Computed values

Crystal, Symmetry, Theory, Cell volume per atom [Å3/atom]
Cd2HgZn2S5 (cadmium mercury zinc sulfide), Cm, DFT (r2SCAN), 23.0
Mn5Os intermetallic, P1, DFT (r2SCAN), 11.1